tetragonal SnAgZr (I4mm, No. 107) / MACE-MPA-0 (machine-learned potential) / minimum optical phonon frequency ω_min at the Γ point (imaginary modes negative): 78.11 cm⁻¹
hexagonal CuLuO2 (P6_3/mmc, No. 194), -0.5% biaxial strain in the (10-10) plane / r2SCAN+D3(BJ)-ATM / minimum optical phonon frequency ω_min at the Γ point (imaginary modes negative): 25.98 cm⁻¹ / mean high-frequency relative permittivity: 4.830 / n_∞ (orientational average): 2.198
rhombohedral Sn6AuNi5 (R-3, No. 148), -0.75% biaxial strain in the (0001) plane / PBEsol / average volume per atom: 17 A^3/atom
monoclinic LiNa3Rb2H6 (C2, No. 5) / PBEsol / static dielectric constant: 11